Compound & System & Functional & Remark & E_t − E_V (+3/+2, m-HfO2) [eV] \\
\hline
missing O atom with 2 H atoms added, near the boundary of monoclinic HfO2(001) on amorphous SiO2 & m-HfO2 side of interface 1, defect-interface separation 0.2 Å & HSE & one site in one model; a metastable level; the passivant doesn't stay bonded at the defect; a nearby site is lower; a lower state of another sort isn't counted; includes a wider rearrangement of the stack; this method missed its lab check & 0.79 \\